DFT results

Ba₈SbAs₃Br₄ (R3̄m) by r2SCAN+rVV10 -> 4s orbital population per As atom (occupied states) 1.8, occupied As 4s band center relative to the valence band maximum -8.41 eV, 4p orbital population per As atom (occupied states) 5.0, occupied As 4p band center relative to the valence band maximum -0.47 eV, 4p orbital population per Br atom (occupied states) 5.8, occupied Br 4p band center relative to the valence band maximum -4.29 eV
C₆H₈CdN₁₀S₂ (P2₁/c) by r2SCAN+rVV10 -> 4d orbital population per Cd atom (occupied states) 10, occupied Cd 4d band center relative to the valence band maximum -6.76 eV, 2p orbital population per C atom (occupied states) 2.4, occupied C 2p band center relative to the valence band maximum -5.10 eV, 2p orbital population per N atom (occupied states) 3.6, occupied N 2p band center relative to the valence band maximum -4.44 eV
lithium barium strontium phosphide Li₄Ba₂SrP₄ (Immm) by r2SCAN -> 5p orbital population per Ba atom (occupied states) 6.0, occupied Ba 5p band center relative to the valence band maximum -13.10 eV, 3p orbital population per P atom (occupied states) 4.7, occupied P 3p band center relative to the valence band maximum -1.77 eV
Ba3Au3P2 (Cmcm) by r2SCAN+rVV10 -> 5p orbital population per Ba atom (occupied states) 6.0, barycentre of the filled part of the Ba 5p band referenced to the Fermi energy -13.88 eV, 5d orbital population per Au atom (occupied states) 9.7, barycentre of the filled part of the Au 5d band referenced to the Fermi energy -4.72 eV, 3p orbital population per P atom (occupied states) 4.5, barycentre of the filled part of the P 3p band referenced to the Fermi energy -2.64 eV
calcium indium silicide Ca₂InSi₂ (P4/mbm) by r2SCAN -> 5s orbital population per In atom (occupied states) 1.3, barycentre of the filled part of the In 5s band referenced to the Fermi energy -5.71 eV, 5p orbital population per In atom (occupied states) 2.5, barycentre of the filled part of the In 5p band referenced to the Fermi energy -2.69 eV, 3p orbital population per Si atom (occupied states) 3.4, barycentre of the filled part of the Si 3p band referenced to the Fermi energy -2.48 eV
Ag-Sn compound Ag₂Sn (C2/m) by r2SCAN -> 4d orbital population per Ag atom (occupied states) 9.8, barycentre of the filled part of the Ag 4d band referenced to the Fermi energy -5.11 eV, 5s orbital population per Sn atom (occupied states) 1.7, barycentre of the filled part of the Sn 5s band referenced to the Fermi energy -7.25 eV, 5p orbital population per Sn atom (occupied states) 3.0, barycentre of the filled part of the Sn 5p band referenced to the Fermi energy -3.40 eV
FrCmTe2 (R-3m) by r2SCAN+rVV10 -> Cm 6d electron count per atom (filled states) 1.9, Cm 5f electron count per atom (filled states) 7.1, centroid of the occupied Cm 5f PDOS (VBM set to zero) -3.10 eV, 5s orbital population per Te atom (occupied states) 1.7, occupied Te 5s band center relative to the valence band maximum -10.06 eV, 5p orbital population per Te atom (occupied states) 4.7
sodium silver manganese chloride NaAgMn₂Cl₆ (R3) by r2SCAN+U -> 4d orbital population per Ag atom (occupied states) 9.9, occupied Ag 4d band center relative to the valence band maximum -1.30 eV, 3d orbital population per Mn atom (occupied states) 5.2, occupied Mn 3d band center relative to the valence band maximum -2.98 eV, 3p orbital population per Cl atom (occupied states) 5.7, occupied Cl 3p band center relative to the valence band maximum -2.45 eV
Sc-Zr-Rh compound ScZr₅Rh₆ (Cmmm) by r2SCAN -> 3d orbital population per Sc atom (occupied states) 1.7, barycentre of the filled part of the Sc 3d band referenced to the Fermi energy -2.79 eV, 4d orbital population per Zr atom (occupied states) 2.9, barycentre of the filled part of the Zr 4d band referenced to the Fermi energy -3.08 eV, 4d orbital population per Rh atom (occupied states) 8.3, barycentre of the filled part of the Rh 4d band referenced to the Fermi energy -3.24 eV
C17H16O2S (P-1) by r2SCAN+rVV10 -> 2p orbital population per C atom (occupied states) 2.9, occupied C 2p band center relative to the valence band maximum -4.56 eV, 1s orbital population per H atom (occupied states) 0.7, occupied H 1s band center relative to the valence band maximum -5.36 eV, 2p orbital population per O atom (occupied states) 4.8, occupied O 2p band center relative to the valence band maximum -3.40 eV
strontium chromium molybdenum oxide Sr₃Cr₂MoO₉ (P3̄m1) by r2SCAN+U -> 3d orbital population per Cr atom (occupied states) 4.1, occupied Cr 3d band center relative to the valence band maximum -2.49 eV, 4d orbital population per Mo atom (occupied states) 3.4, occupied Mo 4d band center relative to the valence band maximum -5.74 eV, 2p orbital population per O atom (occupied states) 5.1, occupied O 2p band center relative to the valence band maximum -3.43 eV
CsKPH (P3m1) by r2SCAN+rVV10 -> 1s orbital population per H atom (occupied states) 1.0, occupied H 1s band center relative to the valence band maximum -6.48 eV